Simulation summary

At the r2SCAN+U level, CoO in R-3m, no. 166 shows an isochoric specific heat at 298 K of 0.554 J/(g K).
At the r2SCAN+rVV10 and r2SCAN level, AgMg2GaSe4 in I-42m, no. 121 (remark: signs depend on the cell's orientation) shows a piezoelectric strain coefficient (d14) of -8.6 pC/N and a piezoelectric strain coefficient (d36) of -6.2 pC/N.
According to r2SCAN + SOC, mobile electrons in Ba3AlP3 in Cmce, no. 64 (remark: The undoped crystal's own electrons and holes change the coefficient by 10 μV/K or more up to 10¹⁸ per cm³ at 900 K, and the second set's often at heavier doping and lower temperature too. Those values hang on the gap, and on giving electrons and holes the same relaxation time. r2SCAN usually makes a gap too narrow. HSE06 gives these bands a gap of 1.31 eV) has a Seebeck coefficient at 600 K (doping 1e+18 per cm³) of -558 μV/K, a Seebeck coefficient at 600 K (doping 1e+19 per cm³) of -361 μV/K, a Seebeck coefficient at 600 K (doping 1e+20 per cm³) of -176 μV/K and a Seebeck coefficient at 600 K (doping 1e+21 per cm³) of -52 μV/K.
According to HSE06 + SOC, mobile holes (h⁺) in AgBi2RhO6 in R3, no. 146 has a Seebeck coefficient at 600 K (doping 1e+18 per cm³) of 726 μV/K, a Seebeck coefficient at 600 K (doping 1e+19 per cm³) of 568 μV/K, a Seebeck coefficient at 600 K (doping 1e+20 per cm³) of 371 μV/K and a Seebeck coefficient at 600 K (doping 1e+21 per cm³) of 177 μV/K.